Computed values

Formula	Space group	Case	Method	Remark	Result
rutile TiO$_2$	P4$_2$/mnm, #136	Si$_\text{O}$, each chemical potential set to the energy per atom of the pure element	HSE06	an unsure finite-size correction; not checked against measurements	defect formation energy E^f for a mid-gap Fermi level -4.78 eV; favored charge state for the Fermi level at the gap center 6 e; formation energy in the +6 charge state with the Fermi level at the valence band maximum -15.01 eV
LiNbO3-type LiTaO$_3$	-	B$_\text{Li}$, each chemical potential set to the energy per atom of the pure element	r²SCAN with HSE06 band edges	not checked against measurements	defect formation energy E^f for a mid-gap Fermi level 0.21 eV; favored charge state for the Fermi level at the gap center 2 e
zinc-blende InSb	-	Ge$_\text{Sb}$, each chemical potential set to the energy per atom of the pure element	rev-vdW-DF2 with HSE06 band edges	an unsure finite-size correction; not checked against measurements	defect formation energy E^f for a mid-gap Fermi level 0.61 eV; favored charge state for the Fermi level at the gap center -1 e
B-Ta2O5	C2/c	Se on O's site, on the 8f site with 2 Ta neighbours at a mean 1.92 Å, with the pure elements as reservoirs	rev-vdW-DF2 with HSE06 band edges	not checked against measurements	defect formation energy E^f for a mid-gap Fermi level 4.88 eV; favored charge state for the Fermi level at the gap center 4 e